ZrSn$_{2}$S$_{2}$Se$_{4}$ (Cm, no. 8), ultrathin sheet, 2 monolayers by DFT (LDA) (remark: doubtful) => electron affinity 6.0 eV
SrSnS$_{3}$(11$\bar{2}$0) surface (R$\bar{3}$, no. 148), 10.2 Å thick by DFT (r2SCAN) => electron affinity 4.6 eV
Cs$_{2}$AsF$_{5}$(100) surface (I4mm, no. 107), 16.5 Å thick by hybrid DFT (HSE06) => electron affinity 1.2 eV
CaTaNO2 (I4/mcm), (1 0 0) slab, 10.9 Å film by hybrid DFT (HSE06) => electron affinity 2.9 eV
Tl$_{2}$ZnSiTe$_{4}$(100) surface (I$\bar{4}$2m, no. 121), 4.2 Å thick by DFT (LDA) => electron affinity 4.6 eV
In$_{3}$PAs$_{2}$(100) surface (Imm2, no. 44), 6.4 Å thick by DFT (PBEsol) => electron affinity 4.6 eV
Ba$_{3}$IrC$_{3}$N$_{3}$(0001) surface (P6$_{3}$/m, no. 176), 5.7 Å thick by DFT (r2SCAN) => electron affinity 1.4 eV
Rb$_{3}$NiO$_{2}$, thin film exposing the (100) face, ~9 Å thick, outermost Rb replaced by Cs by HISS => electron affinity 1.1 eV
cesium tetrafluoroantimonate(100) surface (C2, no. 5), 11.3 Å thick by r2SCAN+D3(BJ)-ATM => electron affinity 2.2 eV
alpha-TeVO$_{4}$(001) surface, 18.1 Å thick by DFT (r2SCAN) => electron affinity 4.5 eV
TlMnSbI$_{6}$(11$\bar{2}$0) surface (P312, no. 149), 3.8 Å thick by DFT (PBEsol) => electron affinity 4.3 eV
LuCoH$_{3}$(100) surface (Cmcm, no. 63), 3.5 Å thick by DFT (r2SCAN) => electron affinity 2.2 eV
Ba$_{2}$AgAuAs$_{2}$(11$\bar{2}$0) surface (P$\bar{6}$m2, no. 187), 9.1 Å thick by DFT (LDA) => electron affinity 3.3 eV
La$_{3}$CuO$_{6}$(110) surface (P2/m, no. 10), 6.3 Å thick by DFT (PBEsol) => electron affinity 4.2 eV
Nb$_{2}$W$_{2}$O$_{11}$ (R$\bar{3}$m, no. 166), ultrathin sheet, 2 monolayers by rVV10 => electron affinity 6.7 eV
Mg$_{2}$Nb$_{2}$O$_{7}$(110) surface (C2/m, no. 12), 5.2 Å thick by mTASK => electron affinity 2.3 eV